[r2SCAN] NbW4 intermetallic [#12]: elongation ratio of the Wulff shape = 1.01, flatness of the Wulff construction = 1.01, area fraction of the dominant facet family in the Wulff shape = 23.1 %, average surface energy of the equilibrium crystal shape = 3.39 J/m², E_form (5 nm NP) = 0.388 eV/atom, Wulff shape sphericity Ψ = 0.95
[the study of a defect (r2SCAN, along one configuration coordinate)] Sc2O3 (scandium oxide) [#167], Sc-site Mg (Mg_Sc): Huang–Rhys parameter S of the defect center = 19.5, width of the acceptor-related luminescence band at room temperature = 0.669 eV